Simulation summary

According to WC, CuAl in P6/mmm, hexagonal has a DOS near EF (about ±0.2 eV) of 0.287 states/eV per atom.

According to r2SCAN meta-GGA, Ru2CuAl3 in P3m1 has a DOS near EF (about ±0.2 eV) of 0.541 states/eV per atom, an intraband plasma frequency ωp (isotropic average) of 3.464 eV, an ab-plane unscreened plasma frequency of 4.167 eV, a Drude plasma frequency for light polarized along c of 1.128 eV, a mean ρ0 × λ over crystal directions of 16.77 10⁻¹⁶ Ω m² and a ρ0λ within the basal plane of 11.83 10⁻¹⁶ Ω m².

At the GFN1-xTB (tight binding) level, WC-type ZrSe shows a DOS near EF (about ±0.2 eV) of 2.150 states/eV per atom and an average electron speed at the Fermi level of 0.555 10⁵ m/s.

According to DFT-LDA, Ti2TaMo3 in Cmmm, orthorhombic (+2% [100] uniaxial strain) has a DOS near EF (about ±0.2 eV) of 1.308 states/eV per atom, an energy difference ΔE with respect to the unstrained lattice of 2.006 meV/atom and a uniaxial stress (tension positive) of 2.377 GPa.

According to HSEsol, Zr2V2CN in P2/m, monoclinic has a DOS near EF (about ±0.2 eV) of 0.423 states/eV per atom.

At the SCAN+rVV10 level, MnPt5 in Cmmm, orthorhombic (ε_biax = +2% in the (010) plane) shows a DOS near EF (about ±0.2 eV) of 0.792 states/eV per atom, a spin polarization P close to the Fermi level of 20.20 % and a largest atomic spin magnetic moment of 4.111 μ_B.

At the SCAN level, Li3Tl in Fm-3m (+0.5% biaxial strain in the (111) plane) shows a DOS near EF (about ±0.2 eV) of 0.363 states/eV per atom, an average electron speed at the Fermi level of 9.014 10⁵ m/s, an energy difference ΔE with respect to the unstrained lattice of 0.130 meV/atom and a ⟨σ∥⟩ (tension positive) of 0.332 GPa.

According to v2-sregTM, Hf2WSe2Te4 in P3m1, trigonal has a DOS near EF (about ±0.2 eV) of 0.277 states/eV per atom.

At the PBEsol+SOC level, MgIn in P4/mmm, tetragonal shows a DOS near EF (about ±0.2 eV) of 0.379 states/eV per atom.

According to TM, LaAuGa6 in P4/mmm, tetragonal (pressurized to 20 GPa) (remark: doubtful: the cell isn't fully relaxed) has a DOS near EF (about ±0.2 eV) of 0.234 states/eV per atom.

According to HSE06 hybrid DFT, TiRuNiAl in F-43m (on the lattice of HfRuNiAl) has a DOS near EF (about ±0.2 eV) of 0.259 states/eV per atom, a spin polarization P close to the Fermi level of 100 % and a largest atomic spin magnetic moment of 0.917 μ_B.

According to HSE06 hybrid DFT, HfPdAl2 in P4/mmm, tetragonal (at the lattice parameters of HfPdGa2) has a DOS near EF (about ±0.2 eV) of 0.325 states/eV per atom and an average electron speed at the Fermi level of 7.632 10⁵ m/s.

At the r2SCAN meta-GGA level, Nb2PdC in R-3m shows a DOS near EF (about ±0.2 eV) of 0.657 states/eV per atom and an average electron speed at the Fermi level of 4.262 10⁵ m/s.

At the r2SCAN+SOC level, TaGe in Pnma, orthorhombic shows a DOS near EF (about ±0.2 eV) of 0.653 states/eV per atom.

At the r2SCAN meta-GGA level, CoB in Pnma (+4.5% shear strain between [001] and [010]) shows a DOS near EF (about ±0.2 eV) of 0.206 states/eV per atom, an energy difference ΔE with respect to the unstrained lattice of 10.88 meV/atom and a tangential stress of 10.19 GPa.

At the rev-vdW-DF2 level, TaMoW8 in P-1, triclinic shows a DOS near EF (about ±0.2 eV) of 0.408 states/eV per atom.

At the r2SCAN meta-GGA level, ordered CdSe0.8Te0.2 in I4/mmm, tetragonal shows a DOS near EF (about ±0.2 eV) of 0.132 states/eV per atom.

According to HSE06 hybrid DFT, Ba2ScZrO6 in Fm-3m has a DOS near EF (about ±0.2 eV) of 0.512 states/eV per atom.

At the GGA-PBEsol level, PdRh2Pt in I-4m2 shows a DOS near EF (about ±0.2 eV) of 1.659 states/eV per atom, an average electron speed at the Fermi level of 3.277 10⁵ m/s, a Voigt–Reuss–Hill shear modulus of 116.6 GPa, a Young's modulus E in the Hill approximation of 306.0 GPa, an elastic stiffness constant C11 of 388.7 GPa and an elastic stiffness constant C12 of 214.4 GPa.

According to SG4, VSn in I4/mmm, tetragonal has a DOS near EF (about ±0.2 eV) of 0.744 states/eV per atom and an average electron speed at the Fermi level of 3.088 10⁵ m/s.

At the HSE06 hybrid DFT level, LaLuZrGa2 in I-4m2, tetragonal (pressurized to 2 GPa) shows a DOS near EF (about ±0.2 eV) of 0.828 states/eV per atom.

At the r2SCAN+D3(BJ) level, Hf2TaSe3Te3 in P3m1, trigonal (ε_biax = -4.5% in the (0001) plane) (remark: doubtful) shows a DOS near EF (about ±0.2 eV) of 0.411 states/eV per atom.

At the WC level, ZrAl2 in P6/mmm, hexagonal (-4.5% [1-100] uniaxial strain) shows a DOS near EF (about ±0.2 eV) of 0.373 states/eV per atom and an average electron speed at the Fermi level of 6.417 10⁵ m/s.

At the GGA-PBEsol level, Sc3GaO in Pmmm, orthorhombic shows a DOS near EF (about ±0.2 eV) of 0.546 states/eV per atom, a Voigt–Reuss–Hill shear modulus of 42.36 GPa, a Young's modulus E in the Hill approximation of 111.3 GPa, an intraband plasma frequency ωp (isotropic average) of 3.345 eV, a mean ρ0 × λ over crystal directions of 16.82 10⁻¹⁶ Ω m² and a Poisson's ratio νH in the Hill approximation of 0.313.

At the r2SCAN+rVV10 level, ordered Mn2Ga0.5Al0.5 in Cmmm, orthorhombic (ε_biax = -2.4% in the (001) plane) shows a DOS near EF (about ±0.2 eV) of 0.940 states/eV per atom, an energy difference ΔE with respect to the unstrained lattice of 20.42 meV/atom and a ⟨σ∥⟩ (tension positive) of -12.94 GPa.

At the rSCAN level, AlB2-type ScZn2 (ε_biax = -3% in the (0001) plane) shows a DOS near EF (about ±0.2 eV) of 0.538 states/eV per atom and an average electron speed at the Fermi level of 5.548 10⁵ m/s.

At the AM05+SOC level, HfTiTaPd in P4mm, tetragonal shows a DOS near EF (about ±0.2 eV) of 0.874 states/eV per atom and an average electron speed at the Fermi level of 3.737 10⁵ m/s.

According to r2SCAN meta-GGA, Ga3Al2N3P2 in R3m has a DOS near EF (about ±0.2 eV) of 0.055 states/eV per atom.

At the HSE06 hybrid DFT level, TiNiCuAl in F-43m (at 8 GPa) shows a DOS near EF (about ±0.2 eV) of 0.308 states/eV per atom and an average electron speed at the Fermi level of 4.379 10⁵ m/s.

According to r2SCAN+rVV10, ScSb in P6_3/mmc, hexagonal has a DOS near EF (about ±0.2 eV) of 0.189 states/eV per atom and an average electron speed at the Fermi level of 5.018 10⁵ m/s.

According to OFR2, Ta3Ru in P4/mmm, tetragonal has a DOS near EF (about ±0.2 eV) of 0.415 states/eV per atom and an average electron speed at the Fermi level of 5.747 10⁵ m/s.

At the DFT-LDA level, SrMnRuP2 in I-4m2, tetragonal (remark: not the ground state) shows a DOS near EF (about ±0.2 eV) of 0.784 states/eV per atom, a spin polarization P close to the Fermi level of -8.54 % and a largest atomic spin magnetic moment of 0.135 μ_B.